Calculated properties

According to rev-vdW-DF2, the bond scission of adsorbed SiH2OH that gives SiHOH* and H* on ruthenium (0001) (remark: not checked against measurements; a bond is so stretched that an adsorbate may be little more than its pieces) has an energy change of the surface reaction, each species adsorbed on its own of -0.34 eV.

At the RPBE//rev-vdW-DF2 level, the reaction Mo(Cp)* + H* → Mo* + CpH* on Mo(111) (remark: this method puts whole depositions too far uphill) shows an energy change of the surface reaction, each species adsorbed on its own of 1.51 eV.